Simulation summary

Task: estimate the r2SCAN result for Fe migration in bulk fcc Al (remark: this method missed its lab check).
Answer: migration barrier of the pair of substitutional Fe and a vacancy on Al sites 1.33 eV and migration barrier of the Fe interstitial or interstitialcy 1.20 eV